crystal & space group & system & method & remark & ΔE$_{sub}$ [eV] \\
\hline
cubic Pd$_{3}$In$_{7}$ & Im$\bar{3}$m & nickel-for-palladium substitution (Ni$_\text{Pd}$), on 1 of 12 sublattice sites & DFT-HSE06 & - & 1.12 \\
Sr2Rh3Sn & R-3m & Ca substituting for Sr, 1 in 8 & r2SCAN+SOC & doubtful: it includes the strain energy of another functional's geometry & -0.29 \\
tetragonal Zr$_{2}$CrIr$_{2}$CuAl$_{2}$ & P$\bar{4}$m2 & manganese-for-iridium substitution (Mn$_\text{Ir}$) (site 2 of 2), on 1 of 8 sublattice sites & MACE-MPA-0 (machine-learned potential) & - & 1.44 \\
tetragonal MgPd$_{2}$Ga & P4/mmm & zinc-for-gallium substitution (Zn$_\text{Ga}$), on 1 of 8 sublattice sites & DFT-r2SCAN & - & 0.11 \\
monoclinic Zr$_{2}$ZnSi & C2 & molybdenum-for-zirconium substitution (Mo$_\text{Zr}$) (next to 3 Si and 4 Zn), on 1 of 14 sublattice sites & DFT-PBEsol & - & 1.34 \\
wurtzite-derived BeSiN$_{2}$ & - & selenium-for-nitrogen substitution (Se$_\text{N}$) (site 2 of 2), on 1 of 32 sublattice sites & PET-OMat-S+D3(BJ) (machine-learned potential) & - & 4.79 \\
cubic Cu$_{3}$SbS$_{4}$ & P$\bar{4}$3m & magnesium-for-copper substitution (Mg$_\text{Cu}$), on 1 of 12 sublattice sites & DFT-r2SCAN & - & -1.96 \\
hexagonal Zr$_{3}$AlN$_{2}$ & P6$_{3}$/mmc & niobium-for-zirconium substitution (Nb$_\text{Zr}$) (6-fold site), on 1 of 24 sublattice sites & r2SCAN+SOC & doubtful: it includes the strain energy of another functional's geometry & 1.64 \\